Simulation summary

| crystal | system | functional | remark | reaction energy ΔE of passivation by atom exchange with F2 molecules, for a Fermi level in the middle of the Si0.5Ge0.5 band gap (ΔE < 0 if exothermic) [eV] | passivation reaction energy (negative if exothermic) from 2 HF, releasing H2 (Fermi level at mid-gap of Si0.5Ge0.5) [eV] |
|---|---|---|---|---|---|
| O vacancy with added 2 F near the interface of SiO2 on relaxed Si0.5Ge0.5(001) | d_int = 0.0 Å (in a-SiO2, from interface #1) | r2SCAN | one site in one model; not checked against measurements | -8.32 | -2.69 |